r2SCAN+rVV10, for the best-conducting or the mean polarisation predicts that Ba2Zn3Se (R-3m, no. 166) has an energy of the lowest plasmon for the best-conducting or the mean polarisation of 9.64 eV.

r2SCAN, for the best-conducting or the mean polarisation gives NaPt3B (P6/mmm, no. 191) an energy of the lowest plasmon for the best-conducting or the mean polarisation of 16.75 eV.

r2SCAN, for the best-conducting or the mean polarisation gives SrMgIn6 (Fm-3m, no. 225) an energy of the lowest plasmon for the best-conducting or the mean polarisation of 11.40 eV.

r2SCAN, for the best-conducting or the mean polarisation predicts that Li2Mg3Hg3 (P63/mcm) has an energy of the lowest plasmon for the best-conducting or the mean polarisation of 10.33 eV.

r2SCAN, for the best-conducting or the mean polarisation predicts that PdAsS (P213, no. 198) (remark: above a zero of ε1 at 0.31 eV that is too damped to count) has an energy of the lowest plasmon for the best-conducting or the mean polarisation of 20.26 eV.

PBEsol, for the best-conducting or the mean polarisation predicts that Pt2In3Al (I-42d, no. 122) (wavelength: 633, thickness: 10) (remark: above a zero of ε1 at 2.54 eV that is too damped to count) has an energy of the lowest plasmon for the best-conducting or the mean polarisation of 13.50 eV.

r2SCAN, for the best-conducting or the mean polarisation gives SrCaAl4 (F-43m, no. 216) an energy of the lowest plasmon for the best-conducting or the mean polarisation of 12.87 eV.

r2SCAN, for the best-conducting or the mean polarisation predicts that YTaB4 (Cmmm, no. 65) has an energy of the lowest plasmon for the best-conducting or the mean polarisation of 20.88 eV.

r2SCAN, for the best-conducting or the mean polarisation predicts that Fe2P-type Pd2Si has an energy of the lowest plasmon for the best-conducting or the mean polarisation of 16.39 eV.

r2SCAN+rVV10, for the best-conducting or the mean polarisation gives SrPt3P (P4/nmm, no. 129) an energy of the lowest plasmon for the best-conducting or the mean polarisation of 14.01 eV.

r2SCAN, for the best-conducting or the mean polarisation predicts that ThCoIn5 (P4/mmm, no. 123) has an energy of the lowest plasmon for the best-conducting or the mean polarisation of 12.95 eV.

r2SCAN, for the best-conducting or the mean polarisation predicts that LuSi2 (Cmcm, no. 63) (remark: above a zero of ε1 at 1.83 eV that is too damped to count) has an energy of the lowest plasmon for the best-conducting or the mean polarisation of 16.79 eV.